Simulation summary

Q: What does r2SCAN+rVV10 give for the reaction La-O + HBr → La-Br + H-O of one molecule with one La-O bond in non-crystalline LaAlO3 (one representative 2.36 Å bond, the attacked lanthanum having 8 O neighbours and the leaving O having 4 La neighbours at 106°, 106° and 112° from the bond, in the reacted configuration) (remark: a learned potential made the glass; other bonds change too; the molecule falls apart with no barrier; the attacked bond doesn't fully break)?
A: The distance between the attacked La and the leaving O is 2.51 Å, the distance of the molecule's bromine atom from the attacked lanthanum atom is 3.34 Å, the distance between the Br of the molecule and the transferred H is 3.05 Å and the interatomic distance between the departing O and the migrating H is 1.02 Å.